Computed values

Task: estimate the rev-vdW-DF2 result for P2 adsorption on Si-terminated MnP-type RhSi(011), axes ordered b < a < c (remark: this method missed its lab check).
Answer: formation energy (against PH3(g) and H2(g)) -1.63 eV

Task: estimate the rev-vdW-DF2 result for the N$_2$H$_4$* + F* → NH$_2$NH* + HF* step on the (111) surface of Rh (remark: not checked against measurements).
Answer: reaction energy (each species adsorbed separately) -0.19 eV

Task: estimate the PBEsol result for the band of the antisymmetric N-H stretch of NH2 bonded to Si (the lower in wavenumber of 2 such; one mode per cell) at the reacting site after the step N-H* + MoO2Cl2 → N-MoO2Cl* + HCl on Si(100)-(2×1), with one NH2 and one H on each dimer, and every NH2 on the same side of the row (1.2 nm² cell) (remark: the product may have lower forms).
Answer: harmonic wavenumber 3461 cm-1

Task: estimate the LDA result for yttrium-doped ZrO$_2$ in the polar Pca2_1 phase, Y on 6.25% of cation sites with compensating V_O on 1.56% of O sites ((111) film with ε$_{xx}$ = ε$_{yy}$ = +2% in the film plane, one quasirandom Zr$_{30}$Y$_2$O$_{63}$ supercell, monodomain, index 1 for the long axis, index 3 for the polarization direction relative to fluorite) (remark: not checked against measurements).
Answer: piezoelectric constant e33 -1.34 C/m², piezoelectric constant e31 -1.16 C/m², piezoelectric constant e32 -1.66 C/m², piezoelectric constant e15 -0.15 C/m² and piezoelectric constant e24 0.86 C/m²

Q: What does DD-r²SCAN + one-dimensional multiphonon theory with HSE06 coupling give for N$_{O}$-Va$_{O}$ in InGaZnO$_4$ (indium gallium zinc oxide) [P2/m] (ordered cations, at the O sites with nearest neighbours 2 Ga + 2 Zn (d$_{avg}$ = 1.99 Å) and 2 Ga + 2 Zn (d$_{avg}$ = 2.03 Å), spin moment 1 μB in the 0 charge state and 0 μB in the -1 charge state) (remark: one charge is never the lowest (negative U); such values missed their lab check badly, and real capture can be far faster)?
A: The direct multiphonon capture cross-section at 300 K (electron capture at charge 0) is 5.8e-14 cm².

Task: estimate the r²SCAN+rVV10 result for P42/nmc HfO$_2$ with 25 cation% Zr layered plane by plane into adjacent cation planes normal to the polar phase's c-axis (no external stress, supercell composition Hf$_{24}$Zr$_8$O$_{64}$) (remark: this method missed its lab check; functionals disagree widely).
Answer: mean static permittivity (at fixed strain) 69.3, lowest principal static permittivity (at fixed strain) 17.3, middle principal static permittivity (at fixed strain) 92.9 and highest principal static permittivity (at fixed strain) 97.7

Q: What does r²SCAN+rVV10//rev-vdW-DF2 give for N(CH$_3$)$_2$* on Mo(111) (surface cell area 1.2 nm²) (remark: a forced packing, past saturation)?
A: The mean formation energy per adsorbate (6.7 per nm², against CH4(g), NH3(g) and H2(g)) is 1.52 eV and the mean formation energy per adsorbate (7.5 per nm², against CH4(g), NH3(g) and H2(g)) is 2.05 eV.

Q: What does harmonic transition-state theory on r²SCAN+rVV10//rev-vdW-DF2 give for Ta(N(CH$_3$)$_2$)4* → Ta(N(CH$_3$)$_2$)3* + N(CH$_3$)$_2$* on the Al-terminated Al$_3$Ta(110) surface (remark: the same calculation in rev-vdW-DF2 missed its lab check on barriers; the barrier may be too low, as DFT didn't follow the whole path)?
A: The log10 of the forward rate constant in s⁻¹ (200 °C) is 6.5, the log10 of the forward rate constant in s⁻¹ (300 °C) is 7.7, the log10 of the forward rate constant in s⁻¹ (400 °C) is 8.5 and the log10 of the backward rate constant in s⁻¹ (300 °C, per site at unit coverages) is -2.8.

Q: What does r²SCAN+rVV10 give for GeCl2 adsorbed on hydroxylated α-Al2O3(0001), with 15.3 bridging OH per nm² (coverage 0.73 per nm², intact) (remark: not checked against measurements)?
A: The adsorption energy (negative if bound) is -1.56 eV.

Q: What does LAK on r²SCAN geometries give for the nearest metal to an H on metal at an O vacancy holding two H (charge 0) in amorphous In-Ga-Zn oxide (In:Ga:Zn = 3:1:1) (remark: such values missed their lab check; a learned potential made the glass)?
A: The size of the quadrupole coupling C_Q of ⁶⁷Zn (mean over 4 sites where that is Zn) is 17.8 MHz, the size of the quadrupole coupling C_Q of ⁶⁷Zn (lowest of 4 sites where that is Zn) is 14.6 MHz, the size of the quadrupole coupling C_Q of ⁶⁷Zn (highest of 4 sites where that is Zn) is 21.6 MHz and the scatter (1σ) of the size of the quadrupole coupling C_Q of ⁶⁷Zn (over 4 sites where that is Zn) is 3.2 MHz.

Task: estimate the RPBE//rev-vdW-DF2 result for the reaction Ir(CO)3* → Ir(CO)2* + CO* on Al/Ir-terminated IrAl(110).
Answer: activation barrier from the adsorbed reactant 0.10 eV

Q: What does r²SCAN+rVV10 give for zinc-doped Hf$_{0.5}$Zr$_{0.5}$O$_2$ in the polar Pca2_1 phase, Zn on 3.12% of cation sites with compensating V_O on 1.56% of O sites (σ = 0, single SQS configuration, Zr$_{16}$Hf$_{15}$ZnO$_{63}$)?
A: The effective coordination number of Zn is 5.0, the mean bond length of Zn is 2.085 Å, the effective coordination number of Hf is 6.7, the mean bond length of Hf is 2.127 Å, the effective coordination number of Zr is 6.7 and the mean bond length of Zr is 2.143 Å.

Q: What does r²SCAN+rVV10 give for one W atom on free-standing monolayer 1H-MoSe2 with one Se vacancy in the upper face (where it lands from below) (remark: the spin state depends on the k-mesh)?
A: The Hirshfeld moment of W is 0.66 μB and the net spin moment is 2 μB.

Q: What does scalar-relativistic r²SCAN give for an isolated system of one neutral germanium atom and one neutral tin atom (lowest-lying electronic state obtained)?
A: The highest occupied orbital energy (0.3 Å apart) is -3.57 eV, the highest occupied orbital energy (0.35 Å apart) is -2.83 eV, the highest occupied orbital energy (0.4 Å apart) is -3.17 eV, the highest occupied orbital energy (0.45 Å apart) is -2.23 eV, the highest occupied orbital energy (0.5 Å apart) is -2.10 eV and the highest occupied orbital energy (0.6 Å apart) is -2.50 eV.

Task: estimate the B2GP-PLYP-D3(BJ)//ωB97X-D3(BJ) result for the gas-phase dissociative electron attachment e⁻ + HNEt2 → CH3CH2NHCH2CH2 + H⁻ (parent molecule: diethylamine) (remark: not checked against measurements).
Answer: thermochemical threshold energy at 0 K 3.71 eV

Q: What does PBEsol give for a (001) SrTiO$_3$/BaTiO$_3$ perovskite SL (1 and 1 cation planes in turn, stress-free, space group Cm, pseudocubic axes a ≤ b) (remark: the same calculation in r2SCAN+rVV10 missed its lab check; the cell is polar, so this may be a frozen ferroelectric's response; omits the quantum motion that keeps real SrTiO3 non-polar)?
A: The soft-mode frequency along a is 95 cm-1, the soft-mode frequency along b is 95 cm-1, the soft-mode frequency along c is 125 cm-1, the soft-mode share of the ionic permittivity along a is 0.15, the soft-mode share of the ionic permittivity along b is 0.15 and the soft-mode share of the ionic permittivity along c is 0.73.